Calculated properties

PBEsol ΔSCF on r2SCAN+rVV10 geometries gives an O atom (bonded to C; one of 2 alike) of intact adsorbed Co(CO)3(NO) on (2×2)-O_fcc/Ir(111) at θ_O = 0.25 (coverage 0.98 per nm²) (remark: not checked against measurements; partly dissociated, with a bond stretched by over 18%; at best metastable, as a reacted form is lower) an O 1s BE shift (after adding the work function of the surface without adsorbates, reference: O attached to C in Co(CO)3(NO) vapor) of -1.82 eV.

r2SCAN+rVV10 predicts that a gain peak (mostly the O-H stretch of weakly hydrogen-bonded OH bonded to Si; the lower in wavenumber of 2 such) in the infrared difference spectrum (after less before, reacting groups only, field normal to the surface, 20 cm-1 line width) of the step Zn-O-H* + HfCl4 → Zn-O-HfCl3* + HCl (earlier: ZnMe2 binds at O-H and loses Me as CH4, then H2O replaces the grafted group's Me with OH, releasing CH4) on α-cristobalite SiO2(101) with 4.9 single silanols per nm² (1.6 nm² cell) (remark: such values missed their lab check in r2SCAN+rVV10; the product may have lower forms) has a harmonic vibrational wavenumber ν̃ of 3706 cm-1.

ωB97X-D3(BJ) gives gaseous In(NMe3)⁻ (triplet, in loosely held pieces, anion of: (trimethylamine)indium) an In–N interatomic distance of 4.399 Å.

r²SCAN predicts that an In atom (bonded to 5 O; 3.27 Å from the defect) at interstitial H (charge -1; as H on metal; nearest metals Ga at 1.7 Å, Ga at 2.0 Å, In at 3.1 Å, In at 3.1 Å and In at 3.3 Å) in amorphous InGaO_x (In/Ga = 1/1) (remark: not checked against measurements; a learned potential made the glass; usually not the lowest form at this charge; without the cell's charged background, about 0.2 eV higher per unit of positive charge; with the core hole its sign may differ) has an In 1s binding energy shift without final-state effects, relative to the In average in the defect-free film of 0.23 eV and a ΔE_B(In 1s, initial state) with respect to the same site in the defect-free cell of -0.04 eV.

GGA-PBEsol predicts that amorphous-phase Ru50Mo50 (melt-quenched) (remark: a learned potential made the glass) has a characteristic distance from Mo to its nearest Mo neighbour of 2.62 Å, a typical Mo-to-nearest-Ru distance of 2.53 Å and a characteristic distance from Ru to its nearest Ru neighbour of 2.57 Å.

LAK on r2SCAN geometries predicts that a hydroxyl's O at interstitial H (charge +1) in amorphous InZnO_x (In/Zn = 2/1) (remark: such values missed their lab check; a learned potential made the glass; some sites aren't minima in HSE06; some sites include a lasting rearrangement of the glass) has a ¹⁷O NMR quadrupolar coupling magnitude abs(C_Q), averaged over 32 sites of 5.47 MHz, a smallest absolute ¹⁷O quadrupole coupling constant C_Q among 32 sites of 3.28 MHz, a highest absolute value of C_Q(¹⁷O) across 32 sites of 7.60 MHz, a site-to-site variation in the absolute ¹⁷O quadrupole coupling constant C_Q (1σ, 32 sites) of 0.97 MHz, a site-averaged ¹⁷O quadrupolar coupling magnitude abs(C_Q) over 5 sites bonded to 2 In of 5.25 MHz and an average absolute ¹⁷O quadrupole coupling constant C_Q for the 10 sites where O is bonded to 2 In and 1 Zn of 5.16 MHz.

B3LYP-D4/C-PCM predicts that the scission of the germanium–oxygen bond in Ge(OH)3-OSiH3 (a molecular model for the oxide of SiGe) by HF in water (4 further explicit waters, etchant at 1 mol/L, associative path) (remark: this method missed its lab check) has a Gibbs free energy increase at 25 °C between the two points that define the ωB97M-V barrier of 35.1 kJ mol⁻¹.

HSE gives N_i point defect near the SiO2-on-Si3N4 interface (1.3 Å into the amorphous Si3N4 from interface 1, bonded to 1 N + 1 Si at charge +1, bonded to 1 N + 2 Si at charge -1) (remark: one site in one model) a net spin polarization N↑ − N↓ in charge state +1 of 0.00 Bohr magnetons, a shortest bond distance from the N atom, to a neighboring N, charge state +1 of 1.230 Å and an intrinsic atomic orbital (IAO) partial charge of N in charge state +1 of -0.28 e.

r2SCAN on r2SCAN+rVV10 geometries predicts that the reaction Si-Si + H2 → Si-H + H-Si of one molecule with one Si-Si bond in non-crystalline SiOₓ of composition x = 1.5 (Si44O66 cell) (at one 2.41 Å bond picked as typical, with the attacked Si bonded to 4 Si, and the leaving Si to 2 O and 2 Si at angles of 102°, 110° and 118° to the bond) (remark: not checked against measurements; the glass is a bond-switching model) has an encounter complex energy relative to the infinitely separated molecule and glass of -0.05 eV.

PBE0-D3(BJ)//ωB97X-D3(BJ) gives the gas-phase protolysis NiClF + HF → NiF2 + HCl (remark: the same calculation in ωB97M-V missed its lab check on transition metals' reaction enthalpies) a 298 K reaction enthalpy of 51.6 kJ mol⁻¹.

HSE06 at r2SCAN's lattice predicts that C on Si's site next to O on C's site in 3C-SiC [F-43m] (3C polytype, charge +2, C3v symmetry, local vibrational mode: the only one, 2-fold degenerate) (remark: may lie within the host's longitudinal optical band) has an ω_harm of 1044 cm-1.

HSE06 (relaxed in HSE06) gives interstitial chlorine in amorphous gallium zinc oxide (Ga:Zn = 5:1) (at a site where it rests at charge -1 as a chloride ion, with Cl bonded to Zn at 2.24 Å, Zn at 2.45 Å, Fermi level at the conduction band minimum, against ½Cl2) (remark: a learned potential made the glass; not checked against measurements; one site in one model; includes a lasting rearrangement of the glass) a formation energy in charge state -1 of -1.18 eV.

transition-state theory on r2SCAN+rVV10 gives the reaction Ge-S + NH3 → Ge-NH2 + H-S of one molecule with one Ge-S bond in amorphous GeS2 (at one 2.14 Å bond picked for a low transition state, with the attacked Ge bonded to 3 S, and the leaving S to 2 Ge at an angle of 100° to the bond) (remark: not checked against measurements; a learned potential made the glass; the attacked bond doesn't fully break; no tunnelling or back reaction) a log10 of the frequency factor in s⁻¹ at 25 °C, zero-point term included of 15.3, a log10 of the first-order rate constant in s⁻¹ at 400 °C for a molecule adjacent to the bond of 1.4, a log10 of the reaction rate per bond in s⁻¹ at 400 °C, in equilibrium with the gas at 1 bar of 1.4, a log10 of the frequency factor in s⁻¹ at 400 °C, zero-point term included of 13.9, a log10 of the first-order rate constant in s⁻¹ at 900 °C for a molecule adjacent to the bond of 6.4 and a log10 of the reaction rate per bond in s⁻¹ at 900 °C, in equilibrium with the gas at 1 bar of 6.1.

HSE06 on r2SCAN geometries predicts that an O atom (bonded to 2 In and 2 Zn; 3.83 Å from the defect) at interstitial H (charge +1; as a hydroxyl; nearest metals Zn at 2.2 Å, Zn at 2.4 Å, Zn at 2.4 Å, Zn at 2.7 Å and In at 2.7 Å) in amorphous In-Zn oxide (In:Zn = 1:5) (remark: such values missed their lab check; a learned potential made the glass; includes a lasting rearrangement of the glass) has a ¹⁷O quadrupolar coupling constant C_Q of -3.01 MHz.

PBEsol ΔSCF on r2SCAN+rVV10 geometries predicts that an N atom (in C8H22N2Si; bonded to 2 H, C and Si) of reacted SiH2(NHtBu)2 (turned into C8H23N2Si (with H from the slab, on Ru)) on 1 ML H(fcc)/Ru(0001) (coverage 0.63 per nm²) (remark: its lab check passed, but had no case like this; other products may be lower) has a N 1s binding energy (referenced to the Fermi level, calibrated to one measured line) of 400.81 eV.

LDA on r2SCAN+rVV10 geometries predicts that a freestanding (101)-oriented Hf0.5Zr0.5O2 thin film 8 cation layers thick, cut from the ferroelectric orthorhombic Pca2_1 phase (polar axis c, Hf and Zr in alternate planes, with 3 × (O replaced by 2 F) on each face per 37 Å² cell) (remark: not checked against measurements; includes the effect of the field from its faces' net charge; the bare film is only metastable; it may have no barrier to the lower form; only metastable) has an energy of the exchange reaction between the bare film and HF, evolving H2O, per O replaced by 2 F (negative if exothermic) of -2.247 eV.

LDA predicts that a bilayer of GaSe-type GaInTe2 (Te-Ga-In-Te from the bottom) midway between AbbA BaaB and AbbA CbbC stacking (sites lettered from the bottom, anions in capitals) (remark: not checked against measurements) has a stacking energy relative to AbbA BaaB of 22.28 meV per unit cell, an interlayer separation measured between the facing planes of atoms of 3.354 Å and a Δφ (electrostatic potential in vacuum, above minus below) of -204.7 mV.

HSE06 on r2SCAN geometries gives an O atom (bonded to 1 Ga and 2 Zn; 3.93 Å from the defect) at an O vacancy (charge +2; the missing O was bonded to 1 Ga and 2 Zn; nearest metals Zn at 2.3 Å, Zn at 2.6 Å, Ga at 2.9 Å, Zn at 3.1 Å and Zn at 3.1 Å) in amorphous GaZnO_x (Ga/Zn = 1/2) (remark: such values missed their lab check; a learned potential made the glass) a ¹⁷O quadrupolar coupling constant C_Q of 4.24 MHz.

r²SCAN gives a Zn atom (bonded to 4 O; 2.83 Å from the defect) at an O vacancy holding one H (charge +1; as H on metal; the missing O was bonded to 2 In and 2 Zn; nearest metals Zn at 1.7 Å, In at 2.0 Å, In at 2.6 Å, Zn at 2.8 Å and Zn at 3.0 Å) in amorphous In-Ga-Zn-O (In:Ga:Zn = 5:1:6) (remark: not checked against measurements; a learned potential made the glass; without the cell's charged background, about 0.2 eV higher per unit of positive charge; with the core hole its sign may differ) a Zn 1s binding energy shift without final-state effects, relative to the Zn average in the defect-free film of 0.46 eV and a ΔE_B(Zn 1s, initial state) with respect to the same site in the defect-free cell of 0.43 eV.

r2SCAN on r2SCAN+rVV10 geometries predicts that a surface Hf atom (bonded to 6 O, and to O of the adsorbate; 2.0 Å below the adsorbate-free surface's top heavy atom) beside reacted COS (turned into CHO2S (with OH from the slab, on Hf)) on hydroxylated monoclinic HfO2(-111), with 2.3 terminal OH and 2.3 bridging OH per nm² (coverage 0.76 per nm²) (remark: other products may be lower) has a Bader atomic charge q(Hf) in the electronic ground state of 2.65 e and an atoms-in-molecules (AIM) charge on Hf with the core vacancy present and its charge counted of 2.79 e.

r2SCAN+rVV10//rev-vdW-DF2 gives the reaction Ta((CH3)3CN)(N(CH3)2)2(NH2)* → Ta((CH3)3CN)(N(CH3)2)(NH2)* + N(CH3)2* on N-terminated ε-TaN(10-11) (remark: the same calculation in rev-vdW-DF2 missed its lab check) a barrier height from the adsorbed reactant to the transition state of 0.46 eV.

HSE gives interstitial cobalt (Co_i) diffusion in alpha-quartz germanium dioxide [No. 152] (path: the lowest for long-range travel along one line, charge +2) (remark: not checked against measurements) a diffusion barrier of 0.23 eV.

rev-vdW-DF2 predicts that an ordered monolayer of the phosphonic acid C4H11O3P (R-PO(OH)2 → RPO3H* + ½ H2, R = butyl) on Nb(110) (clean surface) (3.72 molecules per nm², 2 per cell) (remark: this kind of calculation missed its lab check; such changes were mostly too negative) has a ΔΦ of -2.06 eV.

r2SCAN with half a core hole gives an O atom (neighbours Ga at 1.86 Å (which has 4 O), Zn at 1.97 Å (5 O), Zn at 2.03 Å (4 O), Zn at 2.07 Å (4 O)) in amorphous In-Ga-Zn-O (In:Ga:Zn = 1:3:6) (defect-free, quenched sample 6, 1 eV broadening, energy scale calibrated to ZnO's measured peak) (remark: such values missed their lab check; a learned potential made the glass) an O K-edge XANES onset energy at σ = 0.25 Mb of 532.70 eV, a centroid energy of the O K-edge absorption spectrum between 528 and 548 eV of 539.00 eV and an O K-edge absorption peak energy (single peak) of 537.2 eV.